Calculated properties

Pm-3m YZn(111) on Pnma PbCl2(001) | r2SCAN+rVV10 | shortest distance across 2.62 Å | interface dipole -1.23 eV
film of Nb (100) (Im-3m) on HfZrO4 (110) (P-1) [baddeleyite (110)], lattice match 4 | r2SCAN+rVV10 | shortest distance across 2.14 Å | interface dipole 1.06 eV
film of TaSb2 (20-1) (C2/m) on CsH (100) (Fm-3m) | r2SCAN+rVV10 | shortest distance across 1.75 Å | interface dipole 1.85 eV
Cmc21 WP2(010) on C2/c Nb2O5(001) | r2SCAN+rVV10 | shortest distance across 1.58 Å | interface dipole -0.0662 eV
film of C (110) (Fd-3m) on LuNiSb (110) (F-43m) | r2SCAN+rVV10 | shortest distance across 2.07 Å
Pm-3m HoHg(110) on P-3m1 CaMg2Bi2(0001) | r2SCAN+rVV10 | shortest distance across 2.73 Å | interface dipole 0.518 eV
Fm-3m Cu(100) on Cmcm InPO4(010) | r2SCAN+rVV10 | shortest distance across 1.98 Å | interface dipole -2.42 eV
film of LaBi (100) (Fm-3m) on LuN (100) (Fm-3m) | r2SCAN+rVV10 | shortest distance across 2.75 Å | interface dipole 0.949 eV
Fm-3m Co(100) on I-42d CuInS2(103) | r2SCAN+rVV10 | shortest distance across 2.23 Å | interface dipole -0.785 eV
P42/mnm MoO2(001) on P42/mnm SnO2(100), fit 3 | r2SCAN+rVV10 | shortest distance across 1.83 Å | interface dipole -1.78 eV
film of Cu15Si4 (110) (I-43d) on GaF3 (10-14) (R-3c) | r2SCAN+rVV10 | shortest distance across 1.99 Å | interface dipole -2.38 eV
film of RuO2 (100) (P4_2/mnm) on Zr2N2S (0001) (P6_3/mmc) | r2SCAN+rVV10 | shortest distance across 1.97 Å | interface dipole 0.674 eV
film of Nb3Ge (110) (Pm-3n) on LaAlO3 (11-20) (R-3c) | r2SCAN+rVV10 | shortest distance across 1.99 Å | interface dipole 0.386 eV
film of TiSi2 (010) (Cmcm) on GaP (100) (F-43m), lattice match 2 | r2SCAN+rVV10 | shortest distance across 2.34 Å | interface dipole -2.39 eV
film of Ti3AlC2 (0001) (P6_3/mmc) on Si (100) (Fd-3m) | r2SCAN+rVV10 | shortest distance across 2.50 Å | interface dipole 0.194 eV
film of ZrGe2 (001) (Cmcm) on LaOS (110) (Cmce) | r2SCAN+rVV10 | shortest distance across 1.88 Å | interface dipole 0.654 eV
film of Mo2N (100) (I4_1/amd) on AlAs (110) (F-43m) | r2SCAN+rVV10 | shortest distance across 1.89 Å | interface dipole -0.730 eV
film of Mo5Si3 (100) (I4/mcm) on Ca4Sb2O (001) (I4/mmm) | r2SCAN+rVV10 | shortest distance across 2.92 Å | interface dipole 0.747 eV
film of PtIn2 (110) (Fm-3m) on ZnS (110) (F-43m) | r2SCAN+rVV10 | shortest distance across 2.48 Å | interface dipole -0.311 eV
film of Bi4Se3 (0001) (R-3m) on Ga2O3 (0001) (R-3c) | r2SCAN+rVV10 | shortest distance across 2.78 Å | interface dipole -0.533 eV
film of CoSi (100) (P2_13) on BaTiO3 (100) (Amm2) | r2SCAN+rVV10 | shortest distance across 1.70 Å | interface dipole 0.341 eV
film of Au (110) (Fm-3m) on BaZnOS (011) (Cmcm), lattice match 3 | r2SCAN+rVV10 | shortest distance across 2.42 Å | interface dipole 1.48 eV
film of Pd2Si (0001) (P-62m) on InGaN2 (010) (Pmc2_1) [wurtzite (10-10)] | r2SCAN+rVV10 | shortest distance across 1.76 Å | interface dipole 0.199 eV
film of InGaAs2 (100) (P-4m2) [zincblende (110)] on SiC (100) (F-43m) | r2SCAN+rVV10 | shortest distance across 1.84 Å
Fm-3m Cu(111) on P-4m2 Ga2AsP(100) [zincblende (110)], fit 3 | r2SCAN+rVV10 | shortest distance across 2.24 Å | interface dipole 0.0920 eV
film of ScS (100) (Fm-3m) on SrO (100) (Fm-3m) | r2SCAN+rVV10 | shortest distance across 2.35 Å | interface dipole 2.80 eV
Pmmn CuTe(001) on Fd-3m La2Hf2O7(110) | r2SCAN+rVV10 | shortest distance across 3.29 Å | interface dipole -0.203 eV
film of Ag (111) (Fm-3m) on CdAs2O6 (10-10) (P-31m) | r2SCAN+rVV10 | shortest distance across 2.23 Å | interface dipole -1.64 eV
film of TiAl3 (001) (I4/mmm) on ZnGa2Se4 (100) (I-4) | r2SCAN+rVV10 | shortest distance across 2.56 Å | interface dipole -1.22 eV
film of NbN (100) (Fm-3m) on RbAu (110) (Pm-3m) | r2SCAN+rVV10 | shortest distance across 2.88 Å | interface dipole 0.556 eV
film of NiSi2 (111) (Fm-3m) on Er2O2Se (0001) (P-3m1) | r2SCAN+rVV10 | shortest distance across 1.80 Å | interface dipole 2.52 eV
film of RuB2 (001) (Pmmn) on ZrO2 (110) (P2_1/c) | r2SCAN+rVV10 | shortest distance across 2.05 Å | interface dipole -0.129 eV